Simulation summary

At the r2SCAN, with a whole hole level, Ni2P2O7 [C2/m] shows an O K-edge XANES first-peak cross section (full core hole) of 0.191 Mb, an O K-edge first-peak energy with a full core hole of 532.35 eV, a first inflection point of the O K-edge with a full core hole of 531.8 eV and an energy of the strongest O K-edge peak (full core hole) of 536.7 eV.
At the r2SCAN, with a whole hole level, tetragonal Ba₂GdCu₃O₆ [#123] shows an O K-edge XANES first-peak cross section (full core hole) of 0.467 Mb, an O K-edge first-peak energy with a full core hole of 530.16 eV, a first inflection point of the O K-edge with a full core hole of 529.0 eV and an energy of the strongest O K-edge peak (full core hole) of 535.6 eV.
According to r2SCAN, with a whole hole, triclinic copper metavanadate [#2] has an O K-edge XANES first-peak cross section (full core hole) of 0.735 Mb, an O K-edge first-peak energy with a full core hole of 529.62 eV, a first inflection point of the O K-edge with a full core hole of 529.2 eV and an energy of the strongest O K-edge peak (full core hole) of 531.4 eV.
According to r2SCAN, with a whole hole, CuNbO3F [P-1] has an O K-edge XANES first-peak cross section (full core hole) of 0.747 Mb, an O K-edge first-peak energy with a full core hole of 531.09 eV, a first inflection point of the O K-edge with a full core hole of 529.4 eV and an energy of the strongest O K-edge peak (full core hole) of 534.8 eV.
At the r2SCAN, with a whole hole level, β-CrPO4 [Cmcm] shows an O K-edge XANES first-peak cross section (full core hole) of 0.496 Mb, an O K-edge first-peak energy with a full core hole of 532.78 eV, a first inflection point of the O K-edge with a full core hole of 531.8 eV and an energy of the strongest O K-edge peak (full core hole) of 537.0 eV.
At the r2SCAN, with a whole hole level, triclinic Cu₅O₂(AsO₄)₂ [#2] shows an O K-edge XANES first-peak cross section (full core hole) of 0.773 Mb, an O K-edge first-peak energy with a full core hole of 532.45 eV, a first inflection point of the O K-edge with a full core hole of 528.9 eV and an energy of the strongest O K-edge peak (full core hole) of 535.9 eV.
According to r2SCAN, with a whole hole, franklinite (zinc ferrite) has an O K-edge XANES first-peak cross section (full core hole) of 0.374 Mb, an O K-edge first-peak energy with a full core hole of 529.9 eV, a first inflection point of the O K-edge with a full core hole of 529.4 eV and an energy of the strongest O K-edge peak (full core hole) of 540.3 eV.